Simulation summary

## Cu3Fe8O16Zn [P1], transition: Curie
HSE06 fit to orders results
mean-field TC from exchange constants fitted to HSE06 energies of magnetic configurations: 808 K
HSE06 Weiss constant from a fit to ordered spin states: -700 K
spin-wave bandwidth (HSE06, total-energy mapping): 118 meV
spin-wave stiffness D from HSE06 energy mapping: 510 meV Å²

## GaGeN5Si2 [P2_1/m]
r2SCAN meta-GGA results
E_form: -0.8 eV/atom

## Ag2NiZr [Pmma]
r2SCAN meta-GGA results
volume per atom: 17 Å³ per atom

## PtAu2CrO6 [P2/m]
r2SCAN+U results
volume per atom: 12 Å³ per atom

## Cr5F30HgSc5 [Amm2]
r2SCAN+U results
largest local moment: 2.40 μB
magnetic polarization J: 0.00 T
ferromagnetic stabilization energy relative to the lowest competing magnetic order: -18 meV per magnetic atom

## macedonite (PTO)
r2SCANh results
E_form: -2.6 eV/atom
experiment: formation enthalpy = -1198.7 kJ/mol, or -2.4847 eV/atom (macedonite, 298.15 K)

## NTa4 [I4_1md]
r2SCAN meta-GGA results
magnetization M: 0.0 μB/atom

## N2OSc2V [P3m1]
derived from VASP (r2SCAN) and from the RPA on formation and cohesion (on r2SCAN's orbitals) results
formation energy difference (RPA − DFT): 0.16 eV/atom

## GaMn4Zn5 [P4/m]
r2SCAN meta-GGA results
volume per atom: 14 Å³ per atom

## BaTi2O4 [P21/m]
r2SCAN+U results
mass per unit volume: 4.86 g/cm3
formation energy with respect to competing phases: 25 meV atom⁻¹

## Cu2Nd2O5 [Pbam]
r2SCAN+U results
elastic shear modulus: 63 GPa
elastic modulus (E): 166 GPa

## HLi2Pd2 [Cmce], (100) facet
GGA-PBEsol results
surface energy per unit area: 1.2 J m⁻²

## GaS3Sr [C2]
r2SCAN+rVV10 results
mass per unit volume: 3.59 g/cm3
formation energy with respect to competing phases: 27 meV atom⁻¹
atomization energy per atom: 4.28 eV/atom

## Ag2S3SnZn [C2]
r2SCAN+rVV10 results
E_form: -0.5 eV/atom

## NaO4RbRu [Pnna]
r2SCAN meta-GGA results
remark: the crystal is unstable
energy cost of O2 loss: 1.23 eV per molecule

## Al3GeMn [I4/mmm]
r2SCAN meta-GGA results
volume per atom: 16 Å³ per atom

## BaNbO6SrY [P4_2/n]
r2SCAN meta-GGA results
magnetization M: 0.0 μB/atom

## Ir2O3 (iridium(III) oxide) [P-1]
r2SCAN meta-GGA results
E_form: -0.7 eV/atom

## Zr2MoO6 [P-1]
r2SCAN+U results
energy gain ΔE of the spin-spiral (SS) state vs. the lowest collinear state: 0.0 meV per magnetic atom
departure from collinearity between the closest mutually rotated neighbouring moments in the spiral: 0.00 degrees
spin-spiral rotation angle per unit length: 0 ° per nm

## NbFe2Au7 [P4/mmm]
r2SCAN meta-GGA results
volume per atom: 17 Å³ per atom

## Cu3O5Sn2 [P2_1/c]
r2SCAN+rVV10 results
E_form: -1.3 eV/atom

## Br6CCs7N [R3]
r2SCAN meta-GGA results
magnetization M: 0.0 μB/atom

## Fe3Ru3Ag [C2/m]
r2SCAN meta-GGA results
E_form: 0.1 eV/atom

## C2MnY [Pnma]
r2SCAN meta-GGA results
largest local moment: 2.07 μB
magnetic polarization J: 0.00 T
absolute spin polarisation at the Fermi level: 0.00 %
ferromagnetic stabilization energy relative to the lowest competing magnetic order: -28 meV per magnetic atom

## α-MnMoO4 [C2/m], (110) surface
r2SCAN meta-GGA results
ionisation energy: 5.4 eV

## Au2O6Ru [P-4n2]
r2SCAN+U results
volume per atom: 13 Å³ per atom

## Ca3O2 [Fddd]
r2SCAN meta-GGA results
E_form: -2.4 eV/atom

## Ni3Pd5Ag [I4mm], (801) surface
r2SCAN meta-GGA results
surface energy per unit area: 1.4 J m⁻²

## Mn3P4RuTi [Cmcm]
r2SCAN+rVV10 results
E_form: -0.6 eV/atom

## Ta2NbO8 [Cmm2]
r2SCAN meta-GGA results
volume per atom: 14 Å³ per atom

## MnO (manganese(II) oxide) [P6_3/mmc]
r2SCAN+U results
E_form: -2.0 eV/atom
experiment: MnO (cubic, Fm-3m): formation enthalpy = -385 kJ/mol (298 K)

## O2RbY [R-3m]
r2SCAN meta-GGA results
volume per atom: 17 Å³ per atom